DFT results

When a Si-for-As substitution (SiAs) in orthorhombic AsSbTe3 (Pnma) (1 in 8) is calculated with r²SCAN+D3(BJ), the lattice constant a is 10.17 Å, the lattice constant b is 4.116 Å, the lattice constant c is 14.94 Å, the mean distance from the doped site to its 6 nearest neighbours is 2.800 Å and the change in volume per atom is -0.633 %.
We ran DFT (r2SCAN) on K2Ag2GeSe4 (Fddd) and found that its volume is 28.1 Å³ per atom.
We ran hybrid DFT (HSE06) on orthorhombic In3Li2NaNb3Rh3 (Imm2) and found that its bulk modulus is 147 GPa.
We ran hybrid DFT (HSE06) on orthorhombic ordered Zr3Se1.5S0.5 (Amm2) and found that its energy of mixing from Zr3Se2 and Zr3S2 in the I4/mmm structure is 8.381 meV/atom.
When a (1 1 0)-oriented surface of tetragonal AuIn2Sc3 (P4/mmm) (9.4 Å film) is calculated with hybrid DFT (HSE06), the work function is 3.87 eV.
When a (1 0 0)-oriented surface of monoclinic AuCoCu4Sn6 (C2/m) (6.2 Å film) is calculated with HSE12, the work function is 4.42 eV.
When a (11-20) film of CaPtAl2 (about 9 Å thick (on the ordered crystal's own axes)) is calculated with DFT (PBEsol), the density of states within about 0.2 eV of the Fermi level is 0.475 states/eV per atom.
We ran optB88-vdW on a neutral Y-on-Al antisite (YAl) in hexagonal Al3PtSi2Y3 (P-62m) (27-atom cell, from the pure elements) (remark: doubtful: it includes the strain energy of another functional's geometry) and found that its defect formation energy is 1.37 eV.
We ran DFT (r2SCAN) on a neutral Al vacancy (VAl) (next to 6 Al and 6 Ti) in rhombohedral Al2C3Ti4W (R3m) (40-atom cell) and found that its density of states within about 0.4 eV of the Fermi level is 0.424 states/eV per atom.
When tetragonal Ga8RuZr2 (P4/mmm) is calculated with DFT (r2SCAN), the lattice constant a is 4.149 Å and the lattice constant c is 10.82 Å.
When monoclinic ordered Ge0.5Si0.5O2 (P2_1/c) is calculated with DFT (r2SCAN), the volume is 8.5 Å³ per atom.
When a (0 1 0)-oriented surface of monoclinic Ca3Ga3Ni2 (C2/m) (6.1 Å film) is calculated with HSEsol, the work function is 3.51 eV.